Computed values

Formula & Space group & Case & Theory & Remark & Result \\
\hline
tetragonal Mg$_{2}$TiIr$_{5}$B$_{2}$ (magnesium titanium iridium boride) & P4/mbm & - & r2SCAN + spin-orbit coupling & The undoped crystal's own electrons and holes change the coefficient by 10 μV/K or more up to 10²¹ per cm³ at 300 K, up to 10²¹ at 600 K and up to 10²¹ at 900 K, and the second set's often at heavier doping and lower temperature too. Those values hang on the overlap, and on giving electrons and holes the same relaxation time. r2SCAN can close a real gap & Seebeck coefficient α at room temperature without doping 6 μV/K; Seebeck coefficient α at 600 K without doping 11 μV/K; Seebeck coefficient α at 900 K without doping 16 μV/K \\
chalcopyrite silver aluminium diselenide & - & - & DFT-r2SCAN & - & elastic stiffness C11 78.3 GPa; elastic stiffness C12 51.2 GPa; elastic stiffness C13 51.7 GPa; elastic stiffness C33 69.2 GPa; elastic stiffness C44 21.4 GPa; elastic stiffness C66 26.5 GPa \\
BaSrHf2O6 & I-42m & holes & r2SCAN + spin-orbit coupling & - & absolute Seebeck coefficient S(T = 300 K) at doping level N = 1e+18 cm⁻³ 752 μV/K; absolute Seebeck coefficient S(T = 300 K) at doping level N = 1e+19 cm⁻³ 554 μV/K; absolute Seebeck coefficient S(T = 300 K) at doping level N = 1e+20 cm⁻³ 357 μV/K; absolute Seebeck coefficient S(T = 300 K) at doping level N = 1e+21 cm⁻³ 166 μV/K \\
DyNiGe & Pnma & - & DFT-r2SCAN & - & room-temperature resistivity 43 micro-ohm cm \\
triclinic Ga$_{2}$Zn$_{3}$CdAg$_{2}$S$_{8}$ & P1 & n-type conduction & HSE06 + spin-orbit coupling & - & absolute Seebeck coefficient S(T = 600 K) at doping level N = 1e+18 cm⁻³ -376 μV/K; absolute Seebeck coefficient S(T = 600 K) at doping level N = 1e+19 cm⁻³ -189 μV/K; absolute Seebeck coefficient S(T = 600 K) at doping level N = 1e+20 cm⁻³ -60 μV/K \\
orthorhombic La$_{6}$BO$_{6}$N$_{3}$ & Cmcm & n-type conduction & HSE06 + spin-orbit coupling & - & absolute Seebeck coefficient S(T = 600 K) at doping level N = 1e+18 cm⁻³ -543 μV/K; absolute Seebeck coefficient S(T = 600 K) at doping level N = 1e+19 cm⁻³ -346 μV/K; absolute Seebeck coefficient S(T = 600 K) at doping level N = 1e+20 cm⁻³ -154 μV/K \\
monoclinic Y$_{2}$MgF$_{8}$ (yttrium magnesium fluoride) & C2/m & n-type conduction & HSE06 + spin-orbit coupling & - & absolute Seebeck coefficient S(T = 300 K) at doping level N = 1e+18 cm⁻³ -429 μV/K; absolute Seebeck coefficient S(T = 300 K) at doping level N = 1e+19 cm⁻³ -239 μV/K; absolute Seebeck coefficient S(T = 300 K) at doping level N = 1e+20 cm⁻³ -79 μV/K; absolute Seebeck coefficient S(T = 300 K) at doping level N = 1e+21 cm⁻³ -34 μV/K \\
La6Al2SiS14 & P3 & holes & r2SCAN + spin-orbit coupling & - & absolute Seebeck coefficient S(T = 300 K) at doping level N = 1e+18 cm⁻³ 506 μV/K; absolute Seebeck coefficient S(T = 300 K) at doping level N = 1e+19 cm⁻³ 311 μV/K; absolute Seebeck coefficient S(T = 300 K) at doping level N = 1e+20 cm⁻³ 144 μV/K; absolute Seebeck coefficient S(T = 300 K) at doping level N = 1e+21 cm⁻³ 39 μV/K \\
monoclinic ZrCl$_{4}$ (zirconium chloride) & P2/c & n-type conduction & r2SCAN + spin-orbit coupling & - & absolute Seebeck coefficient S(T = 600 K) at doping level N = 1e+18 cm⁻³ -802 μV/K; absolute Seebeck coefficient S(T = 600 K) at doping level N = 1e+19 cm⁻³ -603 μV/K; absolute Seebeck coefficient S(T = 600 K) at doping level N = 1e+20 cm⁻³ -405 μV/K; absolute Seebeck coefficient S(T = 600 K) at doping level N = 1e+21 cm⁻³ -208 μV/K \\
tetragonal Cu$_{2}$ZnO$_{4}$ (copper zinc oxide) & I4$_{1}$/amd & - & r2SCAN + spin-orbit coupling & The undoped crystal's own electrons and holes change the coefficient by 10 μV/K or more up to 10¹⁹ per cm³ at 600 K and up to 10²⁰ at 900 K, and the second set's often at heavier doping and lower temperature too. Those values, of which some even have their sign reversed, hang on the gap, and on giving electrons and holes the same relaxation time. r2SCAN usually makes a gap too narrow. HSE06 gives these bands a gap of 2.26 eV & undoped electrical conductivity over relaxation time at room temperature 4e-05 ×10¹⁸ per Ω m s; undoped electrical conductivity over relaxation time at 600 K 0.062 ×10¹⁸ per Ω m s; undoped electrical conductivity over relaxation time at 900 K 0.85 ×10¹⁸ per Ω m s \\
tetragonal ZnBa$_{2}$Te$_{2}$F$_{2}$ & P-4m2 & - & r2SCAN+rVV10 and r2SCAN & - & mean polar LO phonon energy 26 meV \\
cubic MgTiIrGa intermetallic & F-43m & - & DFT-r2SCAN & - & c$_{v}$ at 298 K 0.271 J/g·K \\
Cu2HgSiSeS3 & Cm & - & r2SCAN + spin-orbit coupling & The undoped crystal's own electrons and holes change the coefficient by 10 μV/K or more up to 10¹⁸ per cm³ at 600 K and up to 10¹⁹ at 900 K, and the second set's often at heavier doping and lower temperature too. Those values, of which some even have their sign reversed, hang on the gap, and on giving electrons and holes the same relaxation time. r2SCAN usually makes a gap too narrow. HSE06 gives these bands a gap of 1.39 eV & undoped σ/τ along the least conducting axis at room temperature 1.7e-05 ×10¹⁸ per Ω m s; undoped σ/τ along the least conducting axis at 600 K 0.017 ×10¹⁸ per Ω m s; undoped σ/τ along the least conducting axis at 900 K 0.20 ×10¹⁸ per Ω m s \\
tetragonal Hf$_{2}$FePtSb$_{2}$ (hafnium iron platinum antimonide) & I-42d & at a temperature of 300 K & DFT-r2SCAN & - & frequency below which phonons contribute 50% of κ$_{L}$ in 100 nm grains 70 1/cm; frequency below which phonons contribute 90% of κ$_{L}$ in 100 nm grains 146 1/cm \\
orthorhombic NiBa$_{4}$SbO$_{8}$ & Cmmm & at a temperature of 300 K & r2SCAN+U & - & 50% thermal conductivity accumulation frequency 52 1/cm; 90% thermal conductivity accumulation frequency 179 1/cm \\
Sr2BN2F & Pnma & electrons & HSE06 + spin-orbit coupling & - & absolute Seebeck coefficient S(T = 300 K) at doping level N = 1e+18 cm⁻³ -392 μV/K; absolute Seebeck coefficient S(T = 300 K) at doping level N = 1e+19 cm⁻³ -203 μV/K; absolute Seebeck coefficient S(T = 300 K) at doping level N = 1e+20 cm⁻³ -62 μV/K \\